Simulation summary

Within GGA-PBE, tetragonal Na3NbO8 (#121) is found to have a calculated band gap of 2.77 eV. Within rVV10, MoO3-II (P21/m) is found to have a calculated band gap of 1.87 eV. Measurements on MoO3 (Pnma) find a band gap of 2.9 eV (crystalline).